| formula | symmetry | case | method | change of the net moment by a vacancy [μB] |
|---|---|---|---|---|
| AlPt₈Hf₇Ge₈ | F-43m, cubic | neutral vacancy on the Hf sublattice | DFT (r2SCAN) | 0.00 |
| U₄MnN₈ | P-1, triclinic | neutral vacancy on the N sublattice | DFT (r2SCAN) | 3 |
| AlRuSb | Cmce, orthorhombic | neutral vacancy on the Al sublattice | r2SCAN+rVV10 | 0.00 |
| Y₁₂Si₂₄N₄₃ | Cmm2, orthorhombic | neutral vacancy on the N sublattice | DFT (r2SCAN) | -1 |
| Al₃GaCo₂Mn₂ | C2/m, monoclinic | neutral vacancy on the Mn sublattice | DFT (r2SCAN) | 4.01 |
| InMn₂N | Cmcm, orthorhombic | neutral vacancy on the In sublattice | DFT (r2SCAN) | 0.09 |
| PdBaS₂ | Cmcm, orthorhombic | neutral vacancy on the S sublattice | r2SCAN+rVV10 | 0.00 |
| W₄Mn₂K₃Cs₉O₂₄ | P1, triclinic | neutral vacancy on the O sublattice | r2SCAN+U | 2 |
| TiHfSr₂O₆ | P2₁/c, monoclinic | neutral vacancy on the O sublattice | DFT (r2SCAN) | 0.00 |
| BiSbTe | Pnma, orthorhombic | neutral vacancy on the Te sublattice | r2SCAN+rVV10 | 0.00 |
| W₂ScCuO₈ | C2/c, monoclinic | neutral vacancy on the O sublattice | DFT (r2SCAN) | 0.00 |
| LiAlTi2O6 | R3 | neutral O vacancy | DFT (r2SCAN) | 0.00 |
| HfAgCsTeSe₂ | Cmcm, orthorhombic | neutral vacancy on the Ag sublattice | r2SCAN+rVV10 | 0.00 |
| Ti3B8O6N8 | P21 | neutral N vacancy | DFT (r2SCAN) | 1 |
| La2TaVO6 | P21/c | neutral O vacancy | DFT (r2SCAN) | 0.00 |
| bismuth monosulfide (BiS) | P-3m1, trigonal | neutral vacancy on the Bi sublattice | r2SCAN+rVV10 | 0.00 |
| Ba4AcAsS4 | I4/m | neutral S vacancy | r2SCAN+rVV10 | 1.01 |
| MgBi₄S₇ | P-3m1, trigonal | neutral vacancy on the Bi sublattice | r2SCAN+rVV10 | 1 |
| ThSr₂As₂Se | P-3m1, trigonal | neutral vacancy on the Se sublattice | DFT (r2SCAN) | 1.02 |
| Al₂GaSe₃ | C2/c, monoclinic | neutral vacancy on the Se sublattice | r2SCAN+D4 | 0.00 |
| Ag₂Te₂S | C2/m, monoclinic | neutral vacancy on the Ag sublattice | r2SCAN+rVV10 | 0.00 |
| Al₆Pt₂Co | Immm, orthorhombic | neutral vacancy on the Co sublattice | DFT (r2SCAN) | 0.00 |
| Sc₂Zn₃N₄ | P6₃/mmc, hexagonal | neutral vacancy on the N sublattice | DFT (r2SCAN) | 1 |
| HfCd₂PbO₆ | P2₁/c, monoclinic | neutral vacancy on the O sublattice | DFT (r2SCAN) | 0.00 |